MgTi2(PO4)3 (R-3c, rhombohedral) was studied in r²SCAN+U, where its hole mass (in the ab plane) equals 9.9 m_e and its hole mass (along c) equals 3.5 m_e. RbSeO3F (Pnma) was studied in r2SCAN meta-GGA, where its electron density of states mass equals 0.72 m_e, its effective density of conduction states at 300 K equals 1.5e+19 per cm³, its distance to the next conduction band equals 0.86 eV, its hole mass equals 18 m_e, its hole density of states mass equals 17 m_e and its effective density of valence states at 300 K equals 1.8e+21 per cm³. Within r2SCAN meta-GGA, Ni4Rh (I4/m) is found to have a resistivity times mean free path along worst axis of 7.18 ×10⁻¹⁶ Ω m² and a spin polarisation of current of 15 %. SrB2Cl8 (C2/c, monoclinic) was studied in r²SCAN+rVV10, where its energy of formation equals -1.62 eV per atom. Within r2SCAN meta-GGA, AuCdSb (F-43m) (remark: metallic, and in good metals electrons carry most of the heat) is found to have a bulk over shear modulus of 4.93, a longitudinal sound speed of 3.21 km/s, a transverse sound speed of 1.28 km/s, a mean sound speed of 1.45 km/s, a Debye temperature of 150 K and a minimum lattice thermal conductivity of 0.39 W/(m K). Na2CdSnBr6 (R3, rhombohedral) was studied in r²SCAN+rVV10, where its mean electron mass equals 0.74 electron masses. Within r2SCAN meta-GGA, Zr3NiIr2ZnGa2 (Amm2) is found to have a resistivity times mean free path along worst axis of 37.8 ×10⁻¹⁶ Ω m². Within HSE06 hybrid DFT, LiBaClF2 (Cmcm) is found to have a theoretical band gap of 7.73 eV.